Computed values

| Crystal | Symmetry | Theory | Lowest optical phonon at the zone centre (negative if imaginary) [cm⁻¹] |
|---|---|---|---|
| hexagonal AlB<sub>2</sub> (aluminum boride) | P6/mmm | HISS | 314.7 |